Calculations on a neutral Cl vacancy (site 2 of 3) in MoOCl3 (P21/c) (40-atom cell) with r2SCAN+rVV10 yield an average outward displacement of the defect's nearest neighbors of -0.263 angstrom and a largest displacement of a host atom of 2.741 angstrom. With HSE06, we obtain for a (010)-oriented AsCoNb surface (No. 62) (thickness t = 5.6 Å) (remark: doubtful: it includes the strain energy of another functional's geometry) a γ_surf of 2.29 J/m2. With GAM, we obtain for a neutral P vacancy (V_P) in Al5N4P (No. 119) (50-atom cell, μ_i = μ_i(pure element)) (remark: doubtful: it includes the strain energy of another functional's geometry) a formation energy of -0.82 eV. Calculations on a (100)-oriented CuSb2U surface (No. 129) (thickness t = 4.3 Å) with optB86b-vdW+SOC yield a N(E) within ~0.2 eV of E_F of 1.816 states/eV per atom, a highest spin moment of any atom of 1.386 Bohr magnetons and a maximum on-site orbital magnetic moment (absolute value) of 2.535 Bohr magnetons. Calculations on PdRb2SSe (No. 8) with LDA yield a calculated band gap E_g of 0.82 eV. With r2SCAN+rVV10, we obtain for CrN2TiW2 (No. 99) (remark: doubtful: it includes the strain energy of another functional's geometry) a formation energy of -0.74 eV/atom. With PET-MAD-S 1.6 (machine-learned potential), we obtain for InPd4Sb3 (No. 44) a mean atomic volume of 20.5 Å^3/atom. With HSE06, we obtain for neutral antisite Ru on the Al sublattice (Ru_Al) (4-fold site) in Al4PtRu (No. 166) (supercell of 24 atoms) a N(E) within ~0.4 eV of E_F of 0.393 states/eV per atom.